Computed values

Calculations on Hf₃Si₂ (space group P4/mbm) (geometry optimized at the r²SCAN level) with r2SCAN + Boltzmann transport with a constant mean free path (remark: not checked against measurements) yield an orbital MR (B ⊥ I, Bλ = 100 T nm, three-axis average) of 0.98 %, an orbital MR (B ⊥ I, Bλ = 1000 T nm, three-axis average) of 33 %, a longitudinal orbital magnetoresistance Δρ/ρ at Bℓ = 100 T nm, averaged over three axes of 0.51 % and a longitudinal orbital magnetoresistance Δρ/ρ at Bℓ = 1000 T nm, averaged over three axes of 9.5 %.
With HSE06 + Boltzmann transport with a constant mean free path, we obtain for Pt₉Sc₅Si₇ (space group P6̄) (geometry optimized at the r²SCAN level) (remark: not checked against measurements) an orbital MR (B ⊥ I, Bλ = 100 T nm, three-axis average) of 1.1 %, an orbital MR (B ⊥ I, Bλ = 1000 T nm, three-axis average) of 51 %, a longitudinal orbital magnetoresistance Δρ/ρ at Bℓ = 100 T nm, averaged over three axes of 0.59 % and a longitudinal orbital magnetoresistance Δρ/ρ at Bℓ = 1000 T nm, averaged over three axes of 24 %.
Calculations on LiSr2Ge3 (space group Pnnm) (r2SCAN structure, axes c < a < b) with PBEsol + Boltzmann transport with a constant mean free path (remark: not checked against measurements) yield an orbital MR (B ⊥ I, Bλ = 100 T nm, three-axis average) of 1.4 %, an orbital MR (B ⊥ I, Bλ = 1000 T nm, three-axis average) of 73 %, a longitudinal orbital magnetoresistance Δρ/ρ at Bℓ = 100 T nm, averaged over three axes of 0.81 % and a longitudinal orbital magnetoresistance Δρ/ρ at Bℓ = 1000 T nm, averaged over three axes of 22 %.
With HSE06 + Boltzmann transport with a constant mean free path, we obtain for Chevrel phase Mo₆CdS₈ (geometry optimized at the r²SCAN level) (remark: not checked against measurements) an orbital MR (B ⊥ I, Bλ = 100 T nm, three-axis average) of 1.1 %, an orbital MR (B ⊥ I, Bλ = 1000 T nm, three-axis average) of 32 %, a longitudinal orbital magnetoresistance Δρ/ρ at Bℓ = 100 T nm, averaged over three axes of 0.78 % and a longitudinal orbital magnetoresistance Δρ/ρ at Bℓ = 1000 T nm, averaged over three axes of 20 %.
With r2SCAN+SOC + Boltzmann transport with a constant mean free path, we obtain for PbBa (space group Cmcm) (at the r2SCAN equilibrium geometry, lattice constants ordered c < a < b) (remark: not checked against measurements) an orbital MR (B ⊥ I, Bλ = 100 T nm, three-axis average) of 1.4 %, an orbital MR (B ⊥ I, Bλ = 1000 T nm, three-axis average) of 88 %, a longitudinal orbital magnetoresistance Δρ/ρ at Bℓ = 100 T nm, averaged over three axes of 0.30 % and a longitudinal orbital magnetoresistance Δρ/ρ at Bℓ = 1000 T nm, averaged over three axes of 7.4 %.
Calculations on LuNiB4 (space group Pbam) (r2SCAN structure, axes c < a < b) with r2SCAN + Boltzmann transport with a constant mean free path (remark: not checked against measurements) yield an orbital MR (B ⊥ I, Bλ = 100 T nm, three-axis average) of 2.2 %, an orbital MR (B ⊥ I, Bλ = 1000 T nm, three-axis average) of 55 %, a longitudinal orbital magnetoresistance Δρ/ρ at Bℓ = 100 T nm, averaged over three axes of 1.2 % and a longitudinal orbital magnetoresistance Δρ/ρ at Bℓ = 1000 T nm, averaged over three axes of 22 %.
With HSE06 + Boltzmann transport with a constant mean free path, we obtain for Al₂PtLi (space group Fm3̄m) (geometry optimized at the r²SCAN level) (remark: not checked against measurements) an orbital MR (B ⊥ I, Bλ = 100 T nm, three-axis average) of 0.53 %, an orbital MR (B ⊥ I, Bλ = 1000 T nm, three-axis average) of 18 %, a longitudinal orbital magnetoresistance Δρ/ρ at Bℓ = 100 T nm, averaged over three axes of 0.43 % and a longitudinal orbital magnetoresistance Δρ/ρ at Bℓ = 1000 T nm, averaged over three axes of 15 %.
Calculations on Sn₂Au₄K (space group I4̄c2) (geometry optimized at the r²SCAN level) with PBEsol + Boltzmann transport with a constant mean free path (remark: not checked against measurements) yield an orbital MR (B ⊥ I, Bλ = 100 T nm, three-axis average) of 5.1 %, an orbital MR (B ⊥ I, Bλ = 1000 T nm, three-axis average) of 87 %, a longitudinal orbital magnetoresistance Δρ/ρ at Bℓ = 100 T nm, averaged over three axes of 2.0 % and a longitudinal orbital magnetoresistance Δρ/ρ at Bℓ = 1000 T nm, averaged over three axes of 26 %.
With LAK + Boltzmann transport with a constant mean free path, we obtain for A15 PtMo₃ (space group Pm3̄n) (geometry optimized at the r²SCAN level) (remark: not checked against measurements; the lattice has imaginary phonons at 295 K in one or more functionals) an orbital MR (B ⊥ I, Bλ = 100 T nm, three-axis average) of 4.2 %, an orbital MR (B ⊥ I, Bλ = 1000 T nm, three-axis average) of 69 %, a longitudinal orbital magnetoresistance Δρ/ρ at Bℓ = 100 T nm, averaged over three axes of 1.6 % and a longitudinal orbital magnetoresistance Δρ/ρ at Bℓ = 1000 T nm, averaged over three axes of 21 %.
Calculations on D019 Rh₃Mo (space group P6₃/mmc) (geometry optimized at the r²SCAN level) with PBEsol + Boltzmann transport with a constant mean free path (remark: not checked against measurements) yield an orbital MR (B ⊥ I, Bλ = 100 T nm, three-axis average) of 1.1 %, an orbital MR (B ⊥ I, Bλ = 1000 T nm, three-axis average) of 35 %, a longitudinal orbital magnetoresistance Δρ/ρ at Bℓ = 100 T nm, averaged over three axes of 0.35 % and a longitudinal orbital magnetoresistance Δρ/ρ at Bℓ = 1000 T nm, averaged over three axes of 6.7 %.
With r2SCAN + Boltzmann transport with a constant mean free path, we obtain for Al₄Pt₁₃Y₆ (space group Im3̄m) (geometry optimized at the r²SCAN level) (remark: not checked against measurements) an orbital MR (B ⊥ I, Bλ = 100 T nm, three-axis average) of 3.3 %, an orbital MR (B ⊥ I, Bλ = 1000 T nm, three-axis average) of 63 %, a longitudinal orbital magnetoresistance Δρ/ρ at Bℓ = 100 T nm, averaged over three axes of 1.9 % and a longitudinal orbital magnetoresistance Δρ/ρ at Bℓ = 1000 T nm, averaged over three axes of 30 %.
Calculations on yttrium tritelluride (YTe₃) (space group Cmcm) (after r2SCAN structural relaxation, unit cell with a < c < b) with LAK + Boltzmann transport with a constant mean free path (remark: not checked against measurements; without dispersion, so weakly bound layers or chains may lie too far apart) yield an orbital MR (B ⊥ I, Bλ = 100 T nm, three-axis average) of 2.0 %, an orbital MR (B ⊥ I, Bλ = 1000 T nm, three-axis average) of 88 %, a longitudinal orbital magnetoresistance Δρ/ρ at Bℓ = 100 T nm, averaged over three axes of 0.56 % and a longitudinal orbital magnetoresistance Δρ/ρ at Bℓ = 1000 T nm, averaged over three axes of 16 %.